compound; system; method; shortest O-H···O hydrogen bond length, from the adsorbate's H to the acceptor [Å]; largest change in O–H bond distance upon adsorption [Å]; largest change in C–O bond distance upon adsorption [Å]; largest change in d(C–C) from the free to the adsorbed molecule [Å]
acetic acid adsorbed on α-quartz SiO2(10-10) with 7.6 vicinal silanols per nm²; molecularly adsorbed at 0.76 per nm²; r2SCAN+rVV10; 1.63; 0.036; -0.013; -0.006